First-principles data

At the r2SCAN on HSE06 geometries level, B on C's site next to Mg on C's site in C in Fd-3m (charge +1, spin 1, about C3v symmetry, nucleus: C with 4 C at 1.53 to 1.55 Å, 2.34 Å from the atom with the most spin, mean of 3 alike) (remark: in a test radical the isotropic part was over 25% off the all-electron value) shows an isotropic ¹³C hyperfine coupling a of 12.7 MHz and an axial ¹³C hyperfine coupling b (A∥ = a + 2b) of 2.54 MHz.